First-principles data

strontium platinum telluride (SrPtTe) (P2$_1$3) / r2SCAN / mass density: 8.09 g/cm3 / ΔE vs. competing phases: 285 meV atom⁻¹ / E$_{coh}$: 4.34 eV atom⁻¹